formula & symmetry & system & theory & remark & result \\
\hline
CuInBr$_4$ & C2/m, monoclinic & (100)-plane biaxial strain: -2.4% & HSE06 hybrid DFT & doubtful: the differences between the cells may be largely numerical noise or rounding & theoretical smallest direct gap 1.066 eV \\
La$_4$Pb$_2$O & I4/mmm, tetragonal & lattice fixed to that of La$_4$Sn$_2$O & r2SCAN meta-GGA & - & mean distance to the nearest neighbour 2.860 Å; mean distance from the Pb site to its 9 nearest neighbours 3.457 Å \\
CdPb4Se5 & I4/mmm & - & GGA-PBEsol & - & lowest optical phonon at the zone centre (negative if imaginary) -43.45 cm⁻¹ \\
PbHg$_2$SeTe$_2$ & P3m1, trigonal & lattice fixed to that of PbCd$_2$SeTe$_2$ & r2SCAN meta-GGA & - & mean distance to the nearest neighbour 2.829 Å; mean distance from the Hg site to its 4 nearest neighbours 2.789 Å \\
BiIn$_2$YTe$_6$ & Cm, monoclinic & - & r²SCAN+D3(BJ) & - & mean distance from the Y site to its 6 nearest neighbours 3.088 Å \\
SnCdSSe & P2/m & -0.8% biaxial strain in the (001) plane & r2SCAN meta-GGA & doubtful: the gap is so narrow that the bands may be crossed or inverted & theoretical smallest direct gap 0.400 eV \\
LuZrFeGe$_2$ & C2/m, monoclinic & - & r2SCAN meta-GGA & - & mean distance from the Lu site to its 10 nearest neighbours 2.923 Å \\
NiCo2Cu2Al & Imm2 & - & r²SCAN+rVV10 & doubtful: it includes the strain energy of another functional's geometry & formation energy 0.02 eV/atom \\